Cs₂GeP₄O₁₃ (space group #2) was studied in r²SCAN, where its mean atomic volume equals 15.4 A^3/atom.
Within r2SCAN shifted to the HSE06 gap, Sr₂PaO₄ (space group #55) is found to have a threshold energy for direct absorption of 10 per micrometer of 1.63 eV and a limiting efficiency of a 0.5-micrometre-thick solar cell based on the direct absorption spectrum of 32.4 %.
Na₃NiRh₃S₈ (space group #166) was studied in r²SCAN, where its average Bader volume of Na equals 9.3 Å^3, its average Bader volume of Ni equals 9.4 Å^3, its average Bader volume of Rh equals 14.2 Å^3 and its average Bader volume of S equals 24.5 Å^3.
Within r2SCAN+U shifted to the HSE06 gap, Sr₃YFeO₆ (space group #167) is found to have an index of refraction at 589 nm for light polarized perpendicular to the c-axis of 1.97 and an index of refraction along c at a wavelength of 589 nm of 2.06.